Computed values

We ran r2SCAN+rVV10 on amorphous HfO2 after Br-for-OH substitution at 5.0 nm⁻², from an initial OH coverage of 6.7 nm⁻² (lateral cell area of 1.20 nm²) (remark: a rebuilt layer, which a real surface needn't reach; one patch of a glass that a learned potential made) and found that its mean Bader charge before modification of surface Hf bonded to 1 Br of the added atoms is 2.70 e, its mean Bader charge of surface Hf bonded to 1 added Br, after modification is 2.65 e, its ⟨d(Hf–O)⟩ of the intact back bonds before modification for surface Hf bonded to 1 of the added Br atoms is 2.117 angstrom and its ⟨d(Hf–O)⟩ of the intact back bonds after modification for surface Hf bonded to 1 of the added Br atoms is 2.121 angstrom.
We ran r2SCAN+rVV10 on an α-cristobalite SiO2(101) surface carrying 4.9 fluorine atoms per nm² that has then adsorbed 1.2 HF per nm² (lateral cell area of 1.63 nm²) (remark: a rebuilt layer, which a real surface needn't reach) and found that its mean Bader charge before modification of surface Si bonded to 1 F of the added atoms is 3.37 e, its mean Bader charge of surface Si bonded to 1 added F, after modification is 3.38 e, its ⟨d(Si–O)⟩ of the intact back bonds before modification for surface Si bonded to 1 of the added F atoms is 1.612 angstrom and its ⟨d(Si–O)⟩ of the intact back bonds after modification for surface Si bonded to 1 of the added F atoms is 1.604 angstrom.
When bare Al(100) following fluorine adsorption, 0.8 × 10¹⁴ cm⁻² F added (lateral cell area of 1.27 nm²) is calculated with r2SCAN+rVV10, the mean Bader charge before modification of surface Al bonded to 1 F of the added atoms is 0.00 e, the mean Bader charge of surface Al bonded to 1 added F, after modification is 0.55 e, the initial mean bond distance to back-bonded Al neighbors, intact bonds, for surface Al that takes up 1 added F is 2.840 angstrom and the mean Al–Al back-bond length after modification, intact back bonds of surface Al bonded to 1 added F is 2.868 angstrom.
We ran r2SCAN+rVV10 on a reorganized amorphous Al2O3 surface with fluorine after HF adsorption to a coverage of 5.4 nm⁻² (lateral cell area of 1.11 nm²) (remark: a rebuilt layer, which a real surface needn't reach; one patch of a glass that a learned potential made) and found that its mean Bader charge before modification of surface O bonded to 1 H of the added atoms is -1.72 e, its mean Bader charge of surface O bonded to 1 added H, after modification is -1.53 e, its ⟨d(O–Al)⟩ of the intact back bonds before modification for surface O bonded to 1 of the added H atoms is 1.792 angstrom and its ⟨d(O–Al)⟩ of the intact back bonds after modification for surface O bonded to 1 of the added H atoms is 1.819 angstrom.
We ran r2SCAN+rVV10 on Si(100)-(2×1), with one Cl on each dimer atom, after replacing 0.8 Cl per nm² by F (1.18 nm² cell) and found that its mean Bader charge before modification of surface Si bonded to 1 F of the added atoms is 0.74 e, its mean Bader charge of surface Si bonded to 1 added F, after modification is 0.90 e, its initial mean bond distance to back-bonded Si neighbors, intact bonds, for surface Si that takes up 1 added F is 2.377 angstrom and its mean Si–Si back-bond length after modification, intact back bonds of surface Si bonded to 1 added F is 2.377 angstrom.
We ran r2SCAN+rVV10 on the clean (110) surface of rutile-phase TiO2 following HBr adsorption to a coverage of 0.9 molecules/nm² (lateral cell area of 1.15 nm²) (remark: sensitive to the slab's thickness) and found that its mean Bader charge before modification of surface O bonded to 1 H of the added atoms is -1.04 e, its mean Bader charge of surface O bonded to 1 added H, after modification is -1.24 e, its ⟨d(O–Ti)⟩ of the intact back bonds before modification for surface O bonded to 1 of the added H atoms is 1.818 angstrom and its ⟨d(O–Ti)⟩ of the intact back bonds after modification for surface O bonded to 1 of the added H atoms is 2.003 angstrom.
When RuAl (110) surface, bare before adsorption, with 16.0 × 10¹⁴ H atoms/cm² adsorbed (lateral cell area of 1.00 nm²) is calculated with r2SCAN+rVV10 (remark: r2SCAN+rVV10's magnetism here may be an artefact), the mean Bader charge before modification of surface Al bonded to 1 H of the added atoms is 1.72 e, the mean Bader charge of surface Al bonded to 1 added H, after modification is 2.17 e, the ⟨d(Al–Ru)⟩ of the intact back bonds before modification for surface Al bonded to 1 of the added H atoms is 2.574 angstrom and the ⟨d(Al–Ru)⟩ of the intact back bonds after modification for surface Al bonded to 1 of the added H atoms is 2.565 angstrom.
When bixbyite In2O3(111) with 3.4 bridging OH nm⁻², after F substitution of 2.3 OH nm⁻² (lateral cell area of 1.78 nm²) is calculated with r2SCAN+rVV10, the mean Bader charge before modification of surface In bonded to 1 F of the added atoms is 1.96 e, the mean Bader charge of surface In bonded to 1 added F, after modification is 1.98 e, the ⟨d(In–O)⟩ of the intact back bonds before modification for surface In bonded to 1 of the added F atoms is 2.200 angstrom and the ⟨d(In–O)⟩ of the intact back bonds after modification for surface In bonded to 1 of the added F atoms is 2.193 angstrom.